Calculated properties

crystal; system; theory; remark; electronic contribution to the mean static polarizability [Å3]
gaseous SiF2(OiPr); name: difluoro(isopropoxo)silicon; ωB97M-V without VV10//ωB97X-D3(BJ); not checked against measurements; 10.3
gaseous SnF2; name: tin difluoride; ωB97M-V without VV10//ωB97X-D3(BJ); not checked against measurements; 5.59
gaseous MgCp(NHMe); name: (cyclopentadienyl)(methylamido)magnesium; ωB97M-V without VV10//ωB97X-D3(BJ); not checked against measurements; 14.3
gaseous Si(NMe2)3; name: tris(dimethylamido)silicon; ωB97M-V without VV10//ωB97X-D3(BJ); not checked against measurements; 20.5
gaseous HfI2; name: hafnium diiodide; ωB97M-V without VV10//ωB97X-D3(BJ); "not checked against measurements; spin-contaminated"; 18.4
gaseous IrCl2Br2; name: dibromodichloroiridium; ωB97M-V without VV10//ωB97X-D3(BJ); "not checked against measurements; a ground state's spin is unsure"; 18.1
gaseous InCl2(OSiH3); name: dichloro(siloxo)indium; ωB97M-V without VV10//ωB97X-D3(BJ); not checked against measurements; 13.5
gaseous GeH3(NHMe); name: (methylamino)germane; ωB97M-V without VV10//ωB97X-D3(BJ); not checked against measurements; 8.18